First-principles data

Q: What does DFT-PBEsol give for La<sub>4</sub>Co<sub>2</sub>Si<sub>3</sub>Ge (space group Cm, #8)?
A: The ΔH<sub>f</sub> is -0.64 eV per atom.